* InF3(01-12), ligand transfer F* + Ga(NMe2)3 → NMe2* + GaF(NMe2)2, which hands NMe2 to a top In atom (originally bonded to 6 F), 1.17 nm² cell: rev-vdW-DF2//r2SCAN+rVV10 (remark: r2SCAN+rVV10 missed its lab check on barriers; a higher saddle may lie on the way; a lower path may exist; its electronic state is in doubt; the saddle may be that of another motion) reverse activation barrier relative to an intermediate 0.86 eV
* surface-chlorinated rutile-type TiO$_2$(110) with Cl areal densities of 2.6 nm⁻² (terminal) and 2.6 nm⁻² (bridging), etch step *TiCl + HF(g) → *TiCl-F + H (on 1 O) (HF splitting its H-F bond), surface unit cell of 1.15 nm²: HSE06-D3(BJ)//r2SCAN+rVV10 (remark: not checked against measurements; a barrierless path may exist; a higher saddle may lie on the way; includes the strain of a crowded layer; other bonds change too; sensitive to the slab's thickness; the product isn't quite the equation's; the saddle covers only a later part of the step; the saddle covers only part of the step; the saddle may be that of another motion) reverse barrier 0.59 eV
* an O vacancy near the interface of Al-doped HfO2/SiO2 on Si(001), 0.2 Å into the amorphous HfO2 from interface 3, the second interface of SiO2 with HfO2, total charge +1, reaction: H in the O vacancy → the vacancy + H on a nearby anion: HISS (remark: one path at one site in one model; an end point may not be fully relaxed; more than one step, with one saddle converged; the path dips below its end; the products have a lower arrangement; not checked against measurements) reverse barrier 0.47 eV
* clean w-ZnO(10$\bar{1}$0), ligand transfer O* + GeF4 → O-GeF3* + F*, which hands F to a top Zn atom (originally bonded to 3 O), surface unit cell of 1.34 nm²: ωB97M-V//r2SCAN+rVV10 (remark: not checked against measurements; a higher saddle may lie on the way; the saddle covers only a later part of the step; the saddle covers only part of the step) reverse barrier 0.48 eV
* (001)-oriented tetragonal SrTiO$_3$ with a clean SrO-terminated surface, etch step SF4(g) → F (on 2 Sr) + F (on 3 Sr and 1 Ti) + SF2 (on 2 O and 2 Sr), with the surface's Ti-O, Sr-O and Sr-O parted (SF4 breaking its S-F bond), surface unit cell of 1.21 nm²: r2SCAN+rVV10 (remark: not checked against measurements; the path starts from an adduct; the saddle covers only a later part of the step; the saddle covers only part of the step) reverse barrier 2.00 eV
* near-interface Si-O bond (regular, non-defective) in SiO$_2$ on polar-face Al$_{0.25}$Ga$_{0.75}$N, 1.4 Å into the amorphous SiO2 from interface 2, the N face, (000-1), of Al0.25Ga0.75N against SiO2, total charge 0, reaction: Si-O + H2 → Si-H + H-O: r2SCAN meta-GGA (remark: one path at one site in one model; the bonds that change differ from those named; the products have a lower arrangement; not checked against measurements) reverse barrier 1.14 eV
* unpassivated Pt(111) surface, reaction AlMe2(OiPr) → AlMe(OiPr)* + Me* (dissociative adsorption), surface cell area 1.07 nm²: RPBE//r2SCAN+rVV10 (remark: r2SCAN+rVV10 missed its lab check on barriers; a higher saddle may lie on the way; a lower path may exist; its electronic state is in doubt; the saddle covers only a later part of the step; the saddle covers only part of the step) reverse barrier 0.39 eV
* (101)-oriented α-cristobalite SiO$_2$ with 4.9 single surface silanol groups per square nanometer, etch step (*NH)2(*O)SiF + HF(g) + HF(g) → (*NH)2SiF2 + *OH + HF(g) (HF breaking the Si-O back bond, with a second HF as the proton's relay; NH in place of two of the site's O neighbours), 1.63 nm² supercell: HSE06-D3(BJ)//r2SCAN+rVV10 with a ωB97M-V cluster correction (remark: r2SCAN+rVV10 missed its lab check on barriers; a higher saddle may lie on the way; the saddle covers only a later part of the step; the saddle covers only part of the step) activation energy of the reverse reaction starting from the adsorbed products 1.25 eV
* (110) surface of silicon with every outermost atom terminated by a single hydrogen atom, etch step (*Si)Si(OH)3 + H2O2(g) → *Si(OH) + Si(OH)4(g) (H2O2 breaking the last Si-Si back bond; once the site has reacted with 2 H2O), 1.25 nm² supercell: HSE06-D3(BJ)//r2SCAN+rVV10 with a CCSD(T) cluster correction (remark: r2SCAN+rVV10 missed its lab check on barriers; a lower path may exist; may include the relief of strain in an etched pit) activation energy of the reverse reaction starting from the adsorbed products 8.09 eV
* otherwise H-covered Ge(001)-2×1, reaction Sb(CH3)3(g) → Sb(CH3)2* + CH3* (dissociative adsorption) at the two atoms of one dimer (bare Ge and bare Ge), 2.56 nm² cell: r2SCAN+rVV10 (remark: this method missed its lab check on barriers; one fragment hasn't reached its own site; other bonds change too) reverse barrier 2.13 eV
* O vacancy near the SiO$_2$/strained-Si$_{0.5}$Ge$_{0.5}$(001) interface, strain set by Si, 0.9 Å into the Si0.5Ge0.5 from interface 1, total charge 0, reaction: Si-Si + H2O → Si-OH + H-Si: HSE06 hybrid DFT (remark: one path at one site in one model; the bonds that change differ from those named; not checked against measurements) reverse barrier 1.44 eV
* a Si dangling bond (backed by three O) near the interface of SiO2 on Si(110), 4.3 Å into the amorphous SiO2 from interface 2, total charge 0, reaction: Si• + H2O → Si-OH + H: HISS (remark: one path at one site in one model; an end point may not be fully relaxed; the climb out of an intermediate well exceeds this barrier; more than one step, with one saddle converged; not checked against measurements) reverse barrier 0.89 eV
* N vacancy near the heterointerface of Al$_{0.25}$Ga$_{0.75}$N grown pseudomorphically on GaN(0001), 4.2 Å into the GaN from interface 1, the Ga face, (0001), of GaN against Al0.25Ga0.75N, total charge +2, reaction: H in the N vacancy → the vacancy + H on a nearby anion: HSE06 hybrid DFT (remark: one path at one site in one model; the products have a lower arrangement; not checked against measurements) reverse barrier 0.91 eV, energy difference between final and initial states, E$_f$ − E$_i$ 1.49 eV
* β-Ga$_2$O$_3$(010) hydroxylated to 5.8 terminal OH and 5.8 bridging OH per nm², etch step *Ga + *OH + HF(g) + HF(g) → *Ga-F + HF(g) + H2O(g) (HF turning OH into H2O, with a second HF as the proton's relay), 1.37 nm² supercell: HSE06-D3(BJ)//r2SCAN+rVV10 (remark: not checked against measurements; a higher saddle may lie on the way; the saddle covers only a later part of the step; the saddle covers only part of the step) activation energy of the reverse reaction starting from the adsorbed products 0.41 eV
* unpassivated ZrN(100) surface, etch step *Zr + *NH2 + HCl(g) → *Zr-Cl + NH3(g) (HCl turning NH2 into NH3; once the site has reacted with 2 HCl), surface unit cell of 1.36 nm²: RPBE//r2SCAN+rVV10 (remark: not checked against measurements; a barrierless path may exist; a higher saddle may lie on the way; the saddle covers only a later part of the step; the saddle covers only part of the step) activation energy of the reverse reaction, measured from the adsorbed products 1.93 eV
* an O vacancy near the interface of nitrided SiO2 on the polar faces of 4H-SiC, 5.6 Å into the amorphous SiO2 from interface 1, the Si face, (0001), of 4H-SiC against nitrided SiO2, total charge 0, reaction: Si-Si + HF → Si-F + H-Si: RPBE (remark: one path at one site in one model; may include a change elsewhere in the stack; more than one step, with one saddle converged; not checked against measurements) reverse barrier 3.77 eV